Simulation summary

low-density a-InGaZnO4 model with ρ = 4.75 g·cm⁻³, H atom (of a hydroxyl; nearest O at 0.981 and 2.00 Å; its O has Zn at 2.05 Å (which has 5 O), In at 2.21 Å (5 O), In at 2.37 Å (6 O)) at interstitial H (charge +1; as a hydroxyl; nearest metals In at 2.6 Å, In at 2.6 Å, Zn at 2.8 Å, In at 2.8 Å and Zn at 3.0 Å) / HSE06 on r2SCAN geometries (remark: such values missed their lab check, which had only other elements; a learned potential made the glass) / quadrupole coupling C_Q of ²H: 0.250 MHz / field-gradient asymmetry η: 0.06
interstitial O in a non-crystalline In-Ga-Zn mixed oxide (In:Ga:Zn = 5:1:3 by moles of metal), charge 0, as a peroxide ion, with O bonded to Ga at 1.87 Å, In at 2.20 Å, and O bonded to Zn at 1.98 Å, Zn at 2.07 Å / r2SCAN (remark: a learned potential made the glass) / O-O bond length: 1.469 Å / highest harmonic wavenumber of the defect's atoms, with the host held: 917 cm-1 / mean Bader charge of that O: -0.72 e
ZnO [P63mc, No. 186], P substituting for O at the I2 intrinsic stacking fault on (0001), charge state -1 / r2SCAN (remark: not checked against measurements) / segregation energy (on the site nearest the fault plane, negative if bound, from the side of the polar fault on which the guest's energy is lower): -0.049 eV
Ru(0001) with 8.9 F per nm² on its terrace, etch step *RuO + *F → RuOF(g) (the Ru is an adatom, and takes F from the terrace), 1.01 nm² cell / rev-vdW-DF2//r2SCAN+rVV10 (remark: not checked against measurements; a structure isn't fully relaxed; its electronic state is in doubt; the initial surface has a lower form) / reaction energy (to the adsorbed products, before desorption): -1.36 eV